Calculated properties

Crystal	System	Method	Remark	Result
I-42d ZnSnAs2(110) covered by F-43m BeTe(110)	-	r2SCAN+rVV10	not checked against measurements	band offset VBM(film) − VBM(substrate) -0.38 eV; band offset CBM(film) − CBM(substrate) 1.38 eV
Fm-3m ThN(100)/P6_3mc CdSe(11-20) stack	-	r2SCAN+rVV10	-	shortest nearest-neighbor distance across the interface 3.05 Å; interfacial dipole energy -2.56 eV
P6_3/mmc Dy(10-10)/P4/nmm Ba2OTe(001) stack	-	r2SCAN+rVV10	this method failed a lab check: work of separation	W_sep 0.61 J m⁻²
Nb contact to CdS(0001)	-	r2SCAN with HSE06 band edges	this method failed a lab check: a barrier's change between two contacts on one III–V crystal; this method failed a lab check: a barrier's change between two nitrides or other such compounds on Si or Ge	n-type Schottky barrier height -0.18 eV; p-type Schottky barrier height 2.35 eV
P-4m2 AlGaAs2(100) [zincblende (110)] covered by Fddd Sc2Te3(001)	-	r2SCAN+rVV10 with HSE06 band edges	-	band offset VBM(film) − VBM(substrate) 0.54 eV; band offset CBM(film) − CBM(substrate) -0.89 eV
I4/mcm Mo5Si3(110)/P3_221 SiO2(01-11) stack	-	r2SCAN+rVV10	-	shortest nearest-neighbor distance across the interface 1.67 Å
interface between a-Sc0.7Sn0.3O1.65 and Si	-	dielectric-dependent PBE0	a learned potential made the glass; this method failed its lab check	theoretical insulator bandgap E_g 4.633 eV
GaAs/GaSb0.125As0.875 interface, (001) orientation, at the in-plane lattice constant of GaAs0.625Sb0.375	-	HSE06+SOC	-	band offset CBM(second layer) − CBM(first layer) -0.030 eV; band offset VBM(first layer) − VBM(second layer) -0.092 eV; theoretical energy gap of the first layer 0.856 eV; theoretical energy gap of the second layer 0.734 eV
Ge0.65625Si0.34375/Si interface, (110) orientation, at the in-plane lattice constant of Si	-	HSE06+SOC	-	band offset CBM(second layer) − CBM(first layer) -0.130 eV; band offset VBM(first layer) − VBM(second layer) 0.712 eV; theoretical energy gap of the first layer 0.541 eV; theoretical energy gap of the second layer 1.123 eV
Na on CdTe(001)	-	r2SCAN	-	interfacial energy σ -2.50 J m⁻²
Pa-3 CuS2(100) on C2/m Al2O3(100)	-	r2SCAN+rVV10	-	shortest nearest-neighbor distance across the interface 2.76 Å; interfacial dipole energy -0.39 eV
TiAl3 contact to Si(110)	-	r2SCAN with HSE06 band edges	this method failed its lab check	n-type Schottky barrier height 0.34 eV; p-type Schottky barrier height 0.78 eV
R-3m CdCN2(01-12) covered by P2_1 HfZrO4(001) [ferroelectric hafnia (100)]	-	r2SCAN+rVV10 with HSE06 band edges	-	band offset VBM(film) − VBM(substrate) -1.51 eV; band offset CBM(film) − CBM(substrate) 0.61 eV
film of Ru(0001) on TiSi2(010) (C54 type)	-	r2SCAN+rVV10	-	interface distance d_int 1.80 Å
P-3m1 ZrTe2(0001)/P-3m1 CaMg2As2(0001)	-	r2SCAN+rVV10 with HSE06 band edges	this method failed a lab check: a barrier's change between two metals on one substrate	n-type Schottky barrier height 1.84 eV; p-type Schottky barrier height 0.01 eV
Ni(111) on InTaO4(−111) (wolframite structure)	-	r2SCAN+rVV10	-	interface distance d_int 1.55 Å
Er3Si5 contact to Si(110), with Ir segregation	-	r2SCAN with HSE06 band edges	this method failed its lab check; 4f levels left out	n-type Schottky barrier height 0.71 eV; p-type Schottky barrier height 0.41 eV
P6/mmm ThNi2(10-11)/P4_2/mnm MgF2(100)	-	r2SCAN+rVV10 with HSE06 band edges	this method failed a lab check: a barrier's change between two metals on one substrate	n-type Schottky barrier height 1.92 eV; p-type Schottky barrier height 7.71 eV
WS2/SnSe bilayer	-	HSE06 with r2SCAN's spin-orbit shift	-	theoretical energy gap of the bottom layer 1.510 eV; theoretical energy gap of the top layer 2.044 eV
Pnma PtSi(100) on P21/c NdS2(100)	-	r2SCAN+rVV10 with HSE06 band edges	this method failed a lab check: a barrier's change between two metals on one substrate; 4f levels left out	n-type Schottky barrier height -0.06 eV; p-type Schottky barrier height 1.07 eV
As_Si substitutional defect at the Si(001)-SiO2 interface, graded-interface model	0.84×10¹⁴ per cm²	r2SCAN	a nearly equal site gives another shift; an idealized interface; this method failed its lab check	dopant segregation energy (interface minus Si bulk) -0.13 eV
film of Ir(111) on B-type pentoxide-type Nb2O5(100)	-	r2SCAN+rVV10	this method failed a lab check: a work of adhesion's change between two substrates	W_sep 1.12 J m⁻²; work of adhesion (capped at twice the metal surface energy) 1.12 J m⁻²; contact angle θ 128 °
P2/c MgWO4(110)/I4/mmm SrO2(001) stack	-	r2SCAN+rVV10	-	W_sep 0.50 J m⁻²; shortest nearest-neighbor distance across the interface 1.91 Å; interfacial dipole energy 1.15 eV
PtSi contact to Si(001), with Sn segregation	-	r2SCAN with HSE06 band edges	this method failed its lab check	n-type Schottky barrier height 0.79 eV; p-type Schottky barrier height 0.33 eV